{"compound": "BaCoP2V", "space_group": "No. 119", "method": "r2SCAN", "volume [Å3/atom]": 19.3}
{"compound": "Hf2Zr6ON", "space_group": "Fm-3m", "method": "r2SCAN", "unit cell dimension a [angstrom]": 9.083, "density [g/cm³]": 8.281, "nearest-neighbor distance averaged over all atoms [angstrom]": 2.451, "minimum first-shell coordination distance d_min of N [angstrom]": 2.257, "longest N bond length in the first coordination shell [angstrom]": 2.257}
{"compound": "Cd5MgS5Se", "space_group": "No. 8", "method": "PET-OMat-S+D3(BJ) (machine-learned potential)", "remark": "without LO-TO splitting", "highest-frequency Γ mode without LO–TO splitting [1/cm]": 348}
{"compound": "IrO3Ti", "space_group": "No. 161", "method": "PET-OMat-S (machine-learned potential)", "volume [Å3/atom]": 11.0}
{"compound": "Ag3Ca4Ge", "space_group": "No. 166", "method": "PET-MAD-S 1.6 (machine-learned potential)", "volume [Å3/atom]": 24.5}
{"compound": "MgN4Zr3", "space_group": "No. 221", "method": "PET-OMat-S (machine-learned potential)", "remark": "without LO-TO splitting", "highest-frequency Γ mode without LO–TO splitting [1/cm]": 505}
{"compound": "Y4Zn3Ga", "space_group": "R-3m", "system": "at 1 GPa", "method": "r2SCAN", "volume [Å3/atom]": 22.3}
{"compound": "Ag3Ga2LaO6", "space_group": "No. 12", "system": "-1% uniaxial strain along [100]", "method": "HSE06", "volume [Å3/atom]": 14.0}
{"compound": "BrI2Na3", "space_group": "No. 9", "method": "PBEsol", "ΔE relative to the Imm2 configuration [meV/atom]": -0.589}
{"compound": "AgF4La", "space_group": "No. 123", "method": "r2SCAN", "theoretical band gap [eV]": 3.19}
{"compound": "Hg4SeTe4Zn", "space_group": "No. 8", "method": "PBEsol", "volume [Å3/atom]": 31.8}
{"compound": "Fe6SiZn", "space_group": "No. 187", "method": "PET-OMat-S (machine-learned potential)", "C44 [GPa]": 45.70, "VRH Poisson's ratio": 0.342, "isotropic aggregate V_P [km s⁻¹]": 5.340, "S-wave velocity of the polycrystalline material [km s⁻¹]": 2.619, "Debye temperature from elastic constants [K]": 385.6}
{"compound": "MgSe2Te4Zn5", "space_group": "No. 156", "method": "HSE06", "ΔH_f [eV per atom]": -0.73}
{"compound": "Co2GdGe2", "space_group": "No. 139", "system": "+3% shear strain between [001] and [100]", "method": "PBEsol+U", "average DOS within approximately ±0.4 eV of the Fermi level [states/eV per atom]": 0.705, "highest spin magnetic moment among all atomic sites [μB]": 6.936}
{"compound": "Au2GaMg2", "space_group": "No. 43", "method": "r2SCAN", "volume [Å3/atom]": 18.5}
{"compound": "CaCu4LaMg4", "space_group": "No. 2", "system": "on the lattice of CaScMg4Cu4", "method": "PBEsol", "nearest-neighbor distance averaged over all atoms [angstrom]": 2.598, "⟨d_NN⟩ (La site, 6-fold coordination) [angstrom]": 2.917}